Simulation summary

Within LAK, CdPbS2 (space group P4/mmm) is found to have a density of states within about 0.2 eV of the Fermi level of 0.077 states/eV per atom.

Within PBEsol, Rb2NaGaI4 (space group P2/m) (lattice parameters set to K2NaGaI4 values) (remark: without LO-TO splitting) is found to have a highest zone-center phonon of 139 cm⁻¹.